formula; space group; method; remark; result
C11H18F3NO3; P21/m; r²SCAN+rVV10 shifted to the HSE06 gap; -; "onset of direct absorption at 1 per μm 6.05 eV; calculated onset above band gap 0.51 eV; onset of direct absorption at 10 per μm 6.10 eV; direct absorption at 589 nm 0.00 per μm; efficiency of an ideal solar cell 0.5 μm thick by direct absorption 0.0 %"
Na3Tl3MnCl8; R-3m; r²SCAN+U+rVV10; -; electron effective mass 0.63 electron masses
Ra2LaCu2CoO7; Pmmm; r²SCAN+U; -; "nearest neighbours (Co–O) 1.79 Å; nearest neighbours (Cu–O) 1.97 Å; nearest neighbours (La–O) 2.52 Å; nearest neighbours (Ra–O) 2.82 Å"
Sc2RhIrGa4; Amm2; r2SCAN; -; "elastic constant (C11) 137 GPa; elastic constant (C12) 119 GPa; elastic constant (C13) 98.3 GPa; elastic constant (C22) 213 GPa; elastic constant (C23) 95.0 GPa; elastic constant (C33) 202 GPa"
Y2CrN4; P21/m; r2SCAN; elastically unstable; density 5.09 g/cm³
Tl2PtBr2Cl4; I4/mmm; r²SCAN+rVV10; -; "hole mass (in the ab plane) 1.2 m_e; hole mass (along c) 5.5 m_e"
CrTiO3(OH); Pmc21; HSE06; -; calculated least direct gap 3.52 eV
SrCaRh4; F-43m; r2SCAN; -; volume 18 Å³ per atom